When LuHg2 (P6/mmm) is calculated with DFT-r2SCAN, the net moment is 0.00 μB per atom.
When BaMgGe (No. 129) is calculated with DFT-r2SCAN, the net moment is 0.00 μB per atom.
We ran DFT-r2SCAN on Ta3Ge2 (No. 127) and found that its net moment is 0.00 μB per atom.
We ran DFT-PBEsol on TiCoRuAl (No. 216) and found that its net moment is 0.00 μB per atom.
When Ti4RuOs3 (R-3m) is calculated with DFT-r2SCAN, the net moment is 0.00 μB per atom.
We ran DFT-HSE06 on BeP2 (No. 88) and found that its net moment is 0.00 μB per atom.
We ran HSEsol on KYSnS4 (No. 14) and found that its net moment is 0.00 μB per atom.
When Ca3ZnAl2Si3 (P-62m) is calculated with DFT-r2SCAN, the net moment is 0.00 μB per atom.